Computed values

TiSiC$_2$ in R3m, No. 160, +2% biaxial strain in the (0001) plane, other dimensions held / DFT-PBEsol / static ε$_r$ 20.1
Pt$_4$Ge$_3$Si$_3$ in P$\bar{6}$m2, No. 187 / DFT-PBE / cell volume per atom 17.3 Å³/atom